First-principles data

Q: What does HSE06 hybrid DFT give for IrRh [Pmmn] (remark: doubtful)?
A: The mean Fermi speed is 6.015 10⁵ m/s.

Task: estimate the MS-PBEl result for ZrZnPb2 [P4/mmm] (at 1.5 GPa) (remark: doubtful).
Answer: mean Fermi speed 6.276 10⁵ m/s

Task: estimate the WC result for hcp Pd [P6$_{3}$/mmc] (remark: doubtful).
Answer: mean Fermi speed 2.284 10⁵ m/s

Q: What does LDA (VWN) give for In3Al [Cmmm] (remark: doubtful)?
A: The mean Fermi speed is 11.94 10⁵ m/s.

Q: What does HSE06 hybrid DFT give for Ni$_{2}$GeSb [P$\bar{6}$m2]?
A: The mean Fermi speed is 10.45 10⁵ m/s, the VRH shear modulus G is 56.69 GPa, the Hill Young's modulus E$_{H}$ is 149.6 GPa, the single-crystal elastic constant C11 is 201.7 GPa, the single-crystal elastic constant C12 is 115.5 GPa and the single-crystal elastic constant C13 is 109.2 GPa.

Task: estimate the optB88-vdW result for ordered In$_{0.75}$Ga$_{0.25}$ [I4/mmm] (remark: doubtful).
Answer: mean Fermi speed 11.90 10⁵ m/s

Task: estimate the DFT-LDA result for thallium gold antimonide (TlAu$_{2}$Sb) [Pm] (remark: doubtful).
Answer: mean Fermi speed 8.865 10⁵ m/s

Task: estimate the LAK result for indium tin antimonide (InSnSb$_{2}$) [R$\bar{3}$m].
Answer: mean Fermi speed 9.280 10⁵ m/s

Q: What does DFT-LDA give for intermetallic Ba$_{2}$SrNa [Cmmm] (lattice fixed to that of Ba$_{2}$SrCa) (remark: doubtful)?
A: The mean Fermi speed is 2.899 10⁵ m/s.

Q: What does LDA (VWN) give for intermetallic BaLa$_{2}$Cd [P4mm] (remark: doubtful)?
A: The mean Fermi speed is 2.423 10⁵ m/s.

Task: estimate the optB88-vdW result for ordered Ba$_{0.5}$Sr$_{0.25}$Ca$_{0.25}$ [Cmm2] (remark: doubtful).
Answer: mean Fermi speed 2.206 10⁵ m/s

Q: What does DFT (PBEsol) give for AuPd [I41/amd] (remark: doubtful)?
A: The mean Fermi speed is 3.124 10⁵ m/s.